Calculated properties

## Cd₃BeTe₄ (space group Pmn2₁)
r2SCAN+rVV10 results
volume per atom: 31 Å³ per atom

## Mg2IrGa (space group F-43m)
r2SCAN+rVV10 results
incompressibility: 121 GPa

## CsAgTe (space group P4/nmm), (100) surface, atoms: as cut
r2SCAN+rVV10 results
ionization potential (semilocal DFT): 3.71 eV
electron affinity (semilocal DFT): 2.48 eV

## BaSnAs₂ (space group C2/c)
DD-r2SCANH with spin-orbit coupling results
calculated electronic band gap: 1.4 eV

## Ag₂Cd₂Be₂AlBS₈ (space group P-4), Pd substitutional on Ag
the study of a defect (r2SCAN+rVV10, along one configuration coordinate) results
room-temperature linewidth of the acceptor emission band: 0.46 eV
Huang–Rhys parameter S of the defect center: 36.1

## Sm₃AlO₆ (space group R-3)
r2SCAN+rVV10 results
rigidity modulus: 58 GPa
E-modulus: 154 GPa

## KZr₂O₂N (space group P6₃/mmc)
DFT (r2SCAN) results
volume per atom: 13 Å³ per atom

## LiCu₃ (space group P6₃/mmc)
DFT (PBEsol) results
rigidity modulus: 47 GPa
E-modulus: 123 GPa

## RbPtSb (space group P2₁3)
DFT (r2SCAN) results
net magnetization: 0.0 Bohr magnetons per atom

## GdTi16Ge15O48 (space group P1)
r2SCAN+U+rVV10 results
incompressibility: 56 GPa

## CsRb₅BaBi₄Zr₄O₁₈ (space group P2/m)
DFT (r2SCAN) results
density ρ: 6.11 g/cm3
E_hull (compound itself excluded from the hull): 40 meV per atom
atomisation energy per atom: 5.10 eV/atom

## MgHfGe₃O₉ (space group R-3), neutral O vacancy defect
r2SCANh results
vacancy-induced change in total magnetic moment: 0.00 μB

## CaBiZnVO6 (space group P21)
hybrid DFT (HSE06) results
calculated electronic band gap: 3.0 eV

## K₂TaNbO₆ (space group Amm2), (100) slab
DFT (r2SCAN) results
γ_surf: 1.1 J m⁻²

## MgHf₇O₆N₆ (space group Pa-3)
DFT (r2SCAN) results
incompressibility: 214 GPa

## ZnAl4 (space group R-3m), (0001) surface, another cut
DFT (r2SCAN) results
γ_surf: 0.9 J m⁻²

## Pt₃GaGe₅ (space group P3m1)
DFT (r2SCAN) results
incompressibility: 130 GPa

## Ca8Sb2Te5 (space group Cmcm)
r2SCAN+rVV10 results
formation energy per atom: -1.6 eV/atom

## Na2Si2O5 (space group Pbcm)
DFT (r2SCAN) results
calculated electronic band gap: 5.1 eV

## Be₈(SeO₅)(SeO₄)₇ (space group P1)
DFT (r2SCAN) results
self-trapping energy for holes: 1.41 eV
single-particle level of the hole polaron measured from the VBM: 2.92 eV

## Hf5ZrS8 (space group Pm)
DFT (r2SCAN) results
volume per atom: 19 Å³ per atom

## MnSbS₂Br (space group C2/m)
r2SCAN+U+rVV10 results
density ρ: 4.60 g/cm3
E_hull (compound itself excluded from the hull): -34 meV per atom

## CsTi₁₂Mo₃C₁₂O₆ (space group P-62m), (0001) slab
DFT (r2SCAN) results
γ_surf: 0.3 J m⁻²

## GdMg₁₁Si₁₂O₃₆ (space group Pmm2)
r2SCAN0 results
remark: the magnetic order is undecided
net magnetization: 0.1 Bohr magnetons per atom